Calculated properties

a-GeSe, reaction Ge-Se + HF → Ge-F + H-Se of one molecule with one Ge-Se bond, at the transition state of one 2.4-Å bond, selected as giving a low product energy, whose attacked Ge carries 4 Se and whose leaving Se carries 2 Ge set at 94° to the bond by r2SCAN+rVV10 (remark: a learned potential made the glass; other bonds change too) -> Bader charge on Ge at the site of attack 1.00 e, Bader charge of the leaving selenium -0.30 e, Bader charge of the molecule-derived F -0.76 e, Bader charge on the transferred H atom 0.27 e
a-GeO2, reaction Ge-O + CH3OH → Ge-OCH3 + H-O of one molecule with one Ge-O bond, initial state with the molecule next to one 1.77 Å bond chosen for a low-lying TS, where the attacked Ge has 4 O neighbors and the leaving O has 2 Ge, at 124° to that bond by r2SCAN+rVV10 (remark: a learned potential made the glass; other bonds change too) -> Bader charge on Ge at the site of attack 2.49 e, Bader charge of the leaving oxygen -1.26 e, Bader charge of the molecule-derived O -1.21 e, Bader charge on the transferred H atom 0.66 e
a-GeSe2, reaction Ge-Se + HF → Ge-F + H-Se of one molecule with one Ge-Se bond, precursor state, intact molecule beside a representative 2.41 Å bond in a 103° Ge–Se–Ge bridge, target Ge bound to 4 Se, departing Se to 2 Ge by r2SCAN+rVV10 (remark: a learned potential made the glass) -> Bader charge on Ge at the site of attack 0.98 e, Bader charge of the leaving selenium -0.48 e, Bader charge of the molecule-derived F -0.80 e, Bader charge on the transferred H atom 0.69 e